Simulation summary

According to an independent-particle absorption spectrum (r2SCAN, shifted to HSE06's gap), orthorhombic Cd1 Hg1 O6 Ti2 [Pmn2_1] has a double refraction for 589 nm light of 0.003, a n(589 nm) of 2.57 and a theoretical energy of the absorption threshold above the fundamental gap of 0.56 eV.

According to an independent-particle absorption spectrum (r2SCAN, shifted to HSE06's gap), Rb2OTe [Cmc21] has a double refraction for 589 nm light of 0.057, a n(589 nm) of 2.05 and a theoretical energy of the absorption threshold above the fundamental gap of 0.07 eV.

At the an independent-particle absorption spectrum (r2SCAN+rVV10, shifted to HSE06's gap) level, monoclinic gallium(II) selenide (GaSe) [C2/m] shows a double refraction for 589 nm light of 0.123, a n(589 nm) of 2.94 and a theoretical energy of the absorption threshold above the fundamental gap of 0.18 eV. In experiments on GaSe (phase not stated), the size of the birefringence is 0.35 (single crystal, approximate) and the refractive index is 2.94 (at 589 nm).

At the an independent-particle absorption spectrum (r2SCAN+rVV10, shifted to HSE06's gap) level, Cs2Ni3S4 [Fmmm] shows a double refraction for 589 nm light of 0.200, a n(589 nm) of 2.58 and a theoretical energy of the absorption threshold above the fundamental gap of 0.41 eV.

At the an independent-particle absorption spectrum (r2SCAN+rVV10, shifted to HSE06's gap) level, orthorhombic Cl4 Ga1 In1 [Pnna] shows a double refraction for 589 nm light of 0.047, a n(589 nm) of 1.93 and a theoretical energy of the absorption threshold above the fundamental gap of 0.29 eV.

According to an independent-particle absorption spectrum (r2SCAN+rVV10, shifted to HSE06's gap), hexagonal Na1 Nb1 O2 [P6_3/mmc] has a double refraction for 589 nm light of 1.236, a n(589 nm) of 2.97 and a theoretical energy of the absorption threshold above the fundamental gap of 0.29 eV.

According to an independent-particle absorption spectrum (r2SCAN+rVV10, shifted to HSE06's gap), monoclinic F1 Sb1 Se2 Sr1 [P2_1/c] has a double refraction for 589 nm light of 0.785, a n(589 nm) of 3.05 and a theoretical energy of the absorption threshold above the fundamental gap of 0.02 eV.

According to an independent-particle absorption spectrum (r2SCAN+rVV10, shifted to HSE06's gap), NaInSe2 [R-3m] has a double refraction for 589 nm light of 0.194, a n(589 nm) of 2.81 and a theoretical energy of the absorption threshold above the fundamental gap of 0.61 eV.

At the an independent-particle absorption spectrum (r2SCAN+rVV10, shifted to HSE06's gap) level, monoclinic Br2 Cl2 Te1 [C2/c] shows a double refraction for 589 nm light of 0.157, a n(589 nm) of 2.34 and a theoretical energy of the absorption threshold above the fundamental gap of 0.09 eV.

According to an independent-particle absorption spectrum (r2SCAN, shifted to HSE06's gap), orthorhombic niobium dioxide fluoride (NbO2F) [Imma] has a double refraction for 589 nm light of 0.782, a n(589 nm) of 2.25 and a theoretical energy of the absorption threshold above the fundamental gap of 0.35 eV.

According to an independent-particle absorption spectrum (r2SCAN+rVV10, shifted to HSE06's gap), tetragonal Ba1 Li2 S2 [I4/mmm] has a double refraction for 589 nm light of 0.012, a n(589 nm) of 2.23 and a theoretical energy of the absorption threshold above the fundamental gap of 0.33 eV.

According to an independent-particle absorption spectrum (r2SCAN+rVV10, shifted to HSE06's gap), monoclinic tin hexaselenohypodiphosphate (Sn2P2Se6) [P2_1/c] has a double refraction for 589 nm light of 0.249, a n(589 nm) of 3.80 and a theoretical energy of the absorption threshold above the fundamental gap of 0.29 eV.

According to an independent-particle absorption spectrum (r2SCAN, shifted to HSE06's gap), orthorhombic Ge3 Mo3 O16 Zn4 [Pmc2_1] has a double refraction for 589 nm light of 0.400, a n(589 nm) of 2.38 and a theoretical energy of the absorption threshold above the fundamental gap of 0.02 eV.

At the an independent-particle absorption spectrum (r2SCAN+rVV10, shifted to HSE06's gap) level, LaSbN2 [C2/c] shows a double refraction for 589 nm light of 1.323, a n(589 nm) of 3.70 and a theoretical energy of the absorption threshold above the fundamental gap of 0.84 eV.

At the an independent-particle absorption spectrum (r2SCAN, shifted to HSE06's gap) level, Ba2MgMoN4 [P21] shows a double refraction for 589 nm light of 0.048, a n(589 nm) of 2.45 and a theoretical energy of the absorption threshold above the fundamental gap of 0.07 eV.

According to an independent-particle absorption spectrum (r2SCAN+rVV10, shifted to HSE06's gap), hexagonal K1 Nb1 S2 [P6_3/mmc] has a double refraction for 589 nm light of 1.300, a n(589 nm) of 4.30 and a theoretical energy of the absorption threshold above the fundamental gap of 0.29 eV.